First-principles data

| crystal | case | functional | remark | result |
|---|---|---|---|---|
| pristine Ru(0001) surface | reaction Cl* + SiMe3* → SiMe3Cl (ligand's removal by a reducing agent's fragment; following SiMe3Cl → SiMe3* + Cl*; the grafted Si is bonded to three Ru of the surface), 1.01 nm² cell | RPBE//r2SCAN+rVV10 | not checked against measurements | reaction energy to the separated products 0.15 eV; reaction energy to the adsorbed products, before desorption 0.49 eV; E_des (product) -0.34 eV |
| pristine Mo(110) | reaction [C4H10N]* + MoO2Cl2 → Cl* + [C4H10N]MoO2Cl* at a full inhibitor layer of butylamine (bound by BuNH2 → C4H10N* + ½ H2; 5.9 per nm²), less one molecule per cell,, 1.54 nm² cell | optB88-vdW//r2SCAN+rVV10 | not checked against measurements; other bonds change too | reaction energy to the adsorbed products, relative to the separated reactants -3.95 eV; reaction energy between isolated reactants and isolated products 0.02 eV |
| a-SiO2 with a surface OH coverage of 4.1 per nm² | reaction O-H* + CoCp2 → O-Co(C5H5)* + CpH (CoCp2 = bis(cyclopentadienyl)cobalt), 1.45 nm² cell | optB88-vdW//r2SCAN+rVV10 | not checked against measurements; one patch of a glass that a learned potential made; other bonds change too; the slab has a lower form | reaction energy to the adsorbed products, relative to the separated reactants -0.89 eV |
| WHOF3 + H → WOF3 + H2 reaction with all species adsorbed on W(110) | - | optB88-vdW//rev-vdW-DF2 | this method puts whole depositions too far uphill | reaction energy relative to isolated adsorbed species, without coadsorbate interactions 0.05 eV |
| the reaction H2O2* → 2 OH* on Rh(111) | - | rev-vdW-DF2 | not checked against measurements | reaction energy relative to isolated adsorbed species, without coadsorbate interactions -2.84 eV |
| the reaction CH2CH* + O* → CH2C* + OH* on Ir(211) | - | optB88-vdW//rev-vdW-DF2 | not checked against measurements | reaction energy relative to isolated adsorbed species, without coadsorbate interactions 0.19 eV |
| otherwise H-covered Si(001)-2×1 with rebonded SB steps | reaction GeCl2(g) → GeCl2* (addition to dangling bonds; the Ge atom bridges the two sites) at two neighbouring rebonded atoms at a step's foot (bare Si and bare Si), 4.73 nm² cell | r2SCAN+rVV10 | not checked against measurements; other bonds change too | energy of reaction, from isolated reactants to product -2.19 eV |
| reaction Ni(acac)* + H* → Ni* + Hacac* on Si-terminated NiSi2(111) | Hacac: acetylacetone (enol), acac: acetylacetonate | optB88-vdW//rev-vdW-DF2 | this method puts whole depositions too far uphill | reaction energy relative to isolated adsorbed species, without coadsorbate interactions 0.45 eV |